Compound  System  Functional  Remark  VBM depth below vacuum [eV]
BiSbSTe2  atomically thin sheet, two layers, parallel, Te over S  r2SCAN+D3(BJ)  doubtful  6.20
indium monotelluride  atomically thin sheet, two layers, parallel, Te over Te  hybrid DFT (HSE06)  -  5.59
zirconium disulfide  atomically thin sheet  DFT (LDA)  -  6.55
ordered In0.5Ga0.5S  atomically thin sheet  DFT (LDA)  doubtful  6.26
InSe  sheet, two layers, parallel, Se over Se  hybrid DFT (HSE06)  -  6.18
Sb2SSeTe  atomically thin sheet, two layers, turned 180°, Te over Sb  HSE03  doubtful  6.03
LuTlPI  atomically thin sheet, two layers, parallel, Tl over Lu  rev-vdW-DF2  doubtful  5.51
GeBi2SeTe3  atomically thin sheet  LAK  doubtful  4.59
molybdenum disulfide  atomically thin sheet, two layers, parallel, S over S  HSEsol  -  6.18
GaSe  sheet  PBEsol+D3(BJ)  -  5.88
Sc2SeTe2  atomically thin sheet, two layers, parallel, Te over Se  HSE03  doubtful  5.62
WTe2  sheet, two layers, parallel, Te over Te  rev-vdW-DF2  -  4.89